Calculated properties

CdIn2GeAs4 [I-42m] was studied in SCAN (remark: doubtful: it includes the strain energy of another functional's geometry), where its ΔEf equals -0.22 eV per atom.
Within DFT (PBEsol), RbCaCO3F [P-6m2] is found to have a ΔEf of -2.49 eV per atom.
Within MACE-MPA-0 (machine-learned potential), Ti2MnFeCu2Al2 [P-4m2] is found to have a ΔEf of -0.28 eV per atom.
Within SevenNet-l3i5 (machine-learned potential), Sc5OsPd4 [P4/mmm] is found to have a ΔEf of -0.86 eV per atom.
Pt2GeSi [Pmc2_1] was studied in revTPSS (remark: doubtful: it includes the strain energy of another functional's geometry), where its ΔEf equals -0.58 eV per atom.
HfWS3Se [R3m] was studied in rVV10, where its ΔEf equals -1.03 eV per atom.
Within MACE-MPA-0 (machine-learned potential), V4Cr [R-3m] is found to have a ΔEf of -0.05 eV per atom.
HfRu2Cu [P4/mmm] was studied in DFT-LDA, where its ΔEf equals -0.20 eV per atom.
Within SevenNet-0 (machine-learned potential), SO2 [Fm-3m] (remark: doubtful: it includes the strain energy of another functional's geometry) is found to have a ΔEf of 0.68 eV per atom.
Within MACE-MPA-0+D3(BJ) (machine-learned potential), Ba2Ca2AsBiS [I4mm] is found to have a ΔEf of -1.37 eV per atom.
Within DFT-LDA, PbHg2SeTe2 [P3m1] (remark: doubtful: it includes the strain energy of another functional's geometry) is found to have a ΔEf of -0.07 eV per atom.
CuBiSb [I4mm] was studied in PET-MAD-S 1.6 (machine-learned potential) (remark: doubtful: it includes the strain energy of another functional's geometry), where its ΔEf equals 0.28 eV per atom.